DFT results

Crystal	Symmetry	Method	Energy of formation [eV/atom]
Co2NbSn	I4/mmm	r2SCAN meta-GGA	-0.08